DFT results

We ran r2SCAN on S substituting for Ni at the (011) twin boundary in MnP-type NiSi (substituting for Ni 2.9 Å from the boundary plane, one solute atom per 0.66 nm²) (remark: not checked against measurements) and found that its segregation energy from a substitutional site in bulk NiSi (negative if bound) is -0.33 eV.